Calculated properties

* Au₂RbSb₂Sr in P6̄m2: r2SCAN+rVV10 total magnetic moment per atom 0.0 μB per atom
* In₃Li₂ in P4/mbm: DFT-r2SCAN total magnetic moment per atom 0.0 μB per atom
* F₈PbPd in P1̄: r2SCAN+rVV10 total magnetic moment per atom 0.0 μB per atom
* NiAl2 in Fm-3m: DFT-PBEsol total magnetic moment per atom 0.0 μB per atom
* NiAsP in Pmn21: r2SCAN+rVV10 total magnetic moment per atom 0.0 μB per atom
* KS₄Ta₂ in Pm: r2SCAN+rVV10 total magnetic moment per atom 0.0 μB per atom
* Mg₄Pt₃ in P4/mmm: DFT-r2SCAN total magnetic moment per atom 0.0 μB per atom
* Cu₂Ga₅Nb in I4/mmm: DFT-r2SCAN total magnetic moment per atom 0.0 μB per atom
* HoIn₈Na in Amm2: DFT-r2SCAN (remark: 4f moments left out) total magnetic moment per atom 0.0 μB per atom
* Ca5CuBi3 in P63/mcm: r2SCAN+rVV10 total magnetic moment per atom 0.0 μB per atom
* B₄Mn₂Mo in Immm: DFT-PBE total magnetic moment per atom 0.5 μB per atom
* villiaumite (FNa): DFT-r2SCAN total magnetic moment per atom 0.0 μB per atom
* ordered Sr₀.₅Ca₀.₅Si₂ in P3̄m1: DFT-r2SCAN total magnetic moment per atom 0.0 μB per atom
* ThSnAs in P4/nmm: DFT-r2SCAN total magnetic moment per atom 0.0 μB per atom
* InSeF in C2/m: r2SCAN+rVV10 total magnetic moment per atom 0.0 μB per atom
* GeI₂Sc₂ in R3̄m: r2SCAN+rVV10 total magnetic moment per atom 0.0 μB per atom
* Al2O3 in Pna21: DFT-PBEsol total magnetic moment per atom 0.0 μB per atom
* NiS₂ in P4̄m2: DFT-r2SCAN total magnetic moment per atom 0.0 μB per atom
* NaNO3 in P-62c: DFT-r2SCAN total magnetic moment per atom 0.0 μB per atom
* Al₈TaW₂ in C2/m: DFT-r2SCAN total magnetic moment per atom 0.0 μB per atom
* AuCuH₂S₂ in Cmme: r2SCAN+D4 total magnetic moment per atom 0.0 μB per atom
* Ir₂RaSi₂ in I4/mmm: DFT-PBEsol total magnetic moment per atom 0.0 μB per atom
* F₃InSn in Cm: rev-vdW-DF2 total magnetic moment per atom 0.0 μB per atom
* In₂Se₂Te in P3m1: DFT-r2SCAN total magnetic moment per atom 0.0 μB per atom